Computed values

Within r2SCAN+SOC, orthorhombic Al<sub>5</sub>Zn<sub>2</sub>Ba in No. 71 is found to have a density of electronic states g(E) within roughly 0.4 eV on either side of the Fermi level of 0.274 states/eV per atom.